| Compound | Space group | System | Functional | Remark | Effective mass of electrons [m_e] |
|---|---|---|---|---|---|
| triclinic ordered InGa0.5Al1.5PN2 | P1 | - | rev-vdW-DF2 | - | 0.16 |
| WSSe | - | sheet, +4% uniaxial strain along a shortest lattice vector, other dimensions held | vdW-DF-C09 | - | 0.33 |
| hexagonal GeSi4C7 | P-6 | +0.75% shear strain between [11-20] and [1-100] | PBE+D3 | doubtful: the gap is so narrow that the bands may be inverted | 0.06 |
| RbLiNb2O6 | R3 | - | PBE | doubtful | 2.18 |
| Ge5SiP6 | - | sheet | PBE | - | 0.27 |
| trigonal Pb2MgSe2Te | P-3m1 | +1.6% uniaxial strain along [0001] | PBE | - | 0.22 |
| orthorhombic ordered Sn0.5Si0.5O2 | Cmmm | - | r2SCAN | - | 0.30 |
| trigonal ordered Ga0.5Al0.5N | P3m1 | - | LDA | - | 0.25 |
| YAH (yttrium orthoaluminate) | - | - | PBE | - | 0.41 |
| Ca2TiSnO6 | P4/mmm | - | r2SCAN | doubtful | 0.69 |
| tetragonal Ca2SbTaO6 | I4/m | - | PBE | - | 0.57 |
| rhombohedral GaAlO3 | R3m | +2% biaxial strain in the (0001) plane | PBE+D4 | - | 0.29 |
| lithium niobate-type zinc metagermanate | - | -2% biaxial strain in the (10-10) plane | GLLB-SC | - | 0.26 |
| tetragonal BaSc2ZrO6 | P4/mmm | - | PBE | - | 0.77 |
| Sc2InAlN4 | P2/m | +1.8% shear strain between [100] and [010] | PBEsol | - | 0.49 |
| rhombohedral ordered In0.5GaAl0.5O3 | R3 | -2% uniaxial strain along [11-20] | PBEsol | - | 0.25 |
| MoS2 | - | sheet | PBEsol | - | 0.45 |
| chalcopyrite magnesium silicon nitride | - | -0.5% uniaxial strain along [001] | PBEsol | - | 0.42 |
| SnC | P63mc | +3% uniaxial strain along [1-100] | WC | - | 0.07 |
| trigonal ordered In0.25Ga0.75Se0.75S0.25 | P3m1 | +1% biaxial strain in the (0001) plane | vdW-DF-cx | - | 0.09 |
| monoclinic ordered Sc0.5In0.5N | C2/m | +1.6% uniaxial strain along [001] | PBE | doubtful: the differences between the cells may be largely numerical noise or rounding | 0.16 |
| monoclinic ordered Si2.5Ge0.5N4 | Pm | +1.5% biaxial strain in the (001) plane | GFN1-xTB (tight binding) | - | 0.96 |
| glaserite-type K1.5Na0.5CrO4 | - | - | PBE | doubtful | 5.60 |
| Na2H2OSe | Pm | at 12 GPa | PBE | doubtful | 0.30 |